Calculations on the neutral point defect Ti(i) in Ba2O5Ti2 in P4/mmm, tetragonal (36-atom cell) with HLE17 yield an electronic density of states near the Fermi level (within about 0.4 eV) of 0.473 states/eV per atom.
With LDA, we obtain for the Nb4Sn2V(0001) surface in R-3m, rhombohedral (13.1 Å film) a net spin moment of 0.0 μB per atom.
Calculations on the point defect N(O) (next to 4 Zn) in ordered Mg0.125Zn0.875O in I-42m, tetragonal (1 in 16) with HSE06 yield a calculated gap between the highest occupied and lowest unoccupied levels of 0.000 eV.
With PBEsol, we obtain for the (11-20) facet of hafnium(IV) nitride (Hf3N4) in R-3m, rhombohedral (6.8 Å film) an ionization potential (IP) of 3.9 eV.
Calculations on the point defect Y(Hf) (site 2 of 3) in a sheet of ordered Hf0.75Ti0.25SSe (1 in 9) with PBEsol (remark: doubtful) yield a vacuum work function of 6.0 eV.
Calculations on the Mo4TaTi2W2(001) surface in C2/m, monoclinic (13.4 Å film) with r2SCAN yield an electronic density of states near the Fermi level (within about 0.2 eV) of 0.856 states/eV per atom.
With DD-RSH-CAM, we obtain for BNbO4 in F-43m a calculated max. energy gap near E_F of 8.682 eV and a calculated gap between the highest occupied and lowest unoccupied levels of 8.682 eV.
With PBEsol, we obtain for the PdRhSe3(10-10) surface in R-3, rhombohedral (7.3 Å film) an electronic density of states near the Fermi level (within about 0.2 eV) of 0.607 states/eV per atom.
With HSE06, we obtain for the (110) surface of CoSn4 in Ccce (5.4 Å film) (remark: doubtful: it includes the strain energy of another functional's geometry) a specific surface energy of 0.5 J/m2.
With WC, we obtain for the NiPd5(101) surface in P4/mmm, tetragonal (5.3 Å film) a net spin moment of 0.4 μB per atom.
With r2SCAN, we obtain for the point defect S(B) in ruthenium diboride (RuB2) in Pmmn, orthorhombic (1 in 16) a unit-cell parameter a of 2.928 Å, a cell length b of 4.711 Å, a c of 4.070 Å, a ⟨d⟩ from the doped site to its 3 NNs of 2.097 Å and a volume change per atom of 4.191 %.
With OFR2, we obtain for Al substituting for Be in BeSnPAs in Cc (1 in 8) (remark: doubtful: it includes the strain energy of another functional's geometry) a ΔE_sub of 0.5 eV.
Calculations on the point defect Ru(Bi) in skippenite (Bi2Se2Te) in R-3m, rhombohedral (1 in 14) with LDA (remark: doubtful: the moment doesn't fit the electron count, so bands are partly filled on this k-mesh) yield a net spin magnetization integrated over the cell of 0.750 Bohr magnetons and a largest single-site spin moment (m_max) of 0.391 Bohr magnetons.
With HSE06, we obtain for the Al2CoHf(001) surface in Cmcm, orthorhombic (13.2 Å film) a vacuum work function of 4.0 eV.
Calculations on CrRuV6 in P4/mmm, tetragonal with r2SCAN yield an electronic density of states near the Fermi level (within about 0.4 eV) of 1.062 states/eV per atom.
Calculations on the LaMg2Pt(010) surface in Cmcm, orthorhombic (15.5 Å film) with mBEEF (remark: doubtful: it includes the strain energy of another functional's geometry) yield a specific surface energy of 0.8 J/m2.